Computed values

crystal; space group; functional; result
La8InAl2; Immm, #71; r2SCAN; "hyperbolic bandwidth 0.00 eV; mean imaginary part of the interband dielectric function from 800 to 2500 nm 50"
VCl3·6H2O; P21/c; r2SCAN+U+rVV10; "B/G ratio 2.46; longitudinal elastic wave velocity (v_l) 4.16 km/s; transverse speed of sound 2.13 km/s; average speed of sound 2.39 km/s; characteristic Debye temperature Θ 325 K; κ_ph,min 0.98 W m-1 K-1"
Rb2CuICl3; Aea2; HSE06; magnitude of the largest Cu magnetic moment within atomic spheres 0.61 μB
RbNaHg4; P6/mmm; r2SCAN; resistivity × MFP, worst axis 26.3 ×10⁻¹⁶ Ω m²
C16H8F4I2N2O2; P-1, #2; r2SCAN with spin–orbit coupling; "spin-splitting energy ΔE (VB) 0.00 meV; valence-band spin-splitting constant 0.00 eV Å; energy separation of the spin-split conduction bands 0.00 meV; conduction-band spin-splitting coefficient α 0.00 eV Å"
SrScGa; P4/nmm, #129; r2SCAN; "3d orbital population per Sc atom (occupied states) 1.8; normalized first moment of the occupied Sc 3d projected density of states about E_F -1.34 eV; 4s orbital population per Ga atom (occupied states) 1.4; normalized first moment of the occupied Ga 4s projected density of states about E_F -6.16 eV; 4p orbital population per Ga atom (occupied states) 2.8; normalized first moment of the occupied Ga 4p projected density of states about E_F -1.69 eV"
CaPdSeO6; P312, #149; r2SCAN; electron effective mass 3.60 m_0
Sc2Cr4Ge3C3; C2/c, #15; r2SCAN; "largest sphere-integrated spin magnetic moment 1.71 μB; energy of the lowest competing magnetic order relative to the lowest altermagnetic order -97 meV per magnetic atom"
RhAuIn4; P4/mmm, #123; r2SCAN; mean atomic volume 22.3 Å³ per atom
C15H10Cl2N2O2; P-1, #2; r2SCAN+rVV10; electron effective mass 4.30 m_0
MgAm2(BO3)2; C2/m, #12; r2SCAN; "6d orbital population per Am atom (occupied states) 0.9; DOS-weighted average of E − E_VBM over occupied Am 6d states -6.80 eV; 5f orbital population per Am atom (occupied states) 6.9; DOS-weighted average of E − E_VBM over occupied Am 5f states -0.53 eV; 2p orbital population per B atom (occupied states) 1.0; DOS-weighted average of E − E_VBM over occupied B 2p states -8.63 eV"
BaCuZn2; R3m, #160; r2SCAN; "unscreened plasma energy of the conduction electrons 5.15 eV; minimum Drude plasma frequency over polarization directions 2.84 eV; lowest plasmon energy 9.44 eV; Q_LSP (−ε′/ε″) at 633 nm 1.1; solar-weighted absorptance of an optically thick sample 36 %; luminous transmittance T_lum for a 10 nm thin film 49 %"